crystal & symmetry & theory & E_g^dir − E_g (DD-r2SCANH) [eV] \\
\hline
lithium indium diselenide (LiInSe2) & Fd-3m, no. 227 & DD-r2SCANH with spin-orbit coupling & 0.10 \\
GeSi2 & P42/ncm & DD-r2SCANH with spin-orbit coupling & 0.97 \\
NaBaTaNbO5N & P4mm & DD-r2SCANH with spin-orbit coupling & 0.96 \\
B6 Be4 O13 & I-43m, no. 217 & DD-r2SCANH & 0.00 \\
ordered Mg0.5Hg0.5SnP2 & I-4, no. 82 & DD-r2SCANH with spin-orbit coupling & 0.00 \\
Cl4 Hg1 K2 & Pbam, no. 55 & DD-r2SCANH with spin-orbit coupling & 0.28 \\
ZnBeTe2 & I-42d & DD-r2SCANH with spin-orbit coupling & 0.08 \\
3R-AgScO2 & - & DD-r2SCANH with spin-orbit coupling & 0.67 \\
Mo2 O11 V2 & P1, no. 1 & DD-r2SCANH with spin-orbit coupling & 0.37 \\
RbLi2I2Br & P-4m2 & DD-r2SCANH with spin-orbit coupling & 0.02 \\
O6 Pb1 Si2 & P-31m, no. 162 & DD-r2SCANH with spin-orbit coupling & 0.20 \\
Cd1 Ge1 In2 N4 & Pnma, no. 62 & DD-r2SCANH with spin-orbit coupling & 0.00 \\